According to HSE06 hybrid DFT, tetragonal Sc₄FeCo (space group I422, #97) has an electronic density of states near the Fermi level (within about 0.4 eV) of 0.720 states/eV per atom.
At the DFT (PBEsol) level, orthorhombic Mn₂Ir₅Rh₅ (space group Pmmm, #47) (1 + 1 superlattice) shows an E_form of -0.08 eV/atom.
At the r2SCAN meta-GGA level, orthorhombic Ca₂Pt₂Cd (space group Immm, #71) shows a calculated density of 8.688 g/cm^3, an average nearest-neighbor distance ⟨dNN⟩ of 2.816 Å, a length of lattice vector a of 4.432 Å, a b of 5.891 Å, a lattice parameter c of 8.532 Å and a mean bond length at the Cd site for 4-fold coordination of 2.746 Å.
At the SOGGA level, tetragonal TiMnCo₄Sn₂ (space group P4/mmm, #123) (1 + 1 superlattice) shows a magnetization M of 0.88 μB per atom.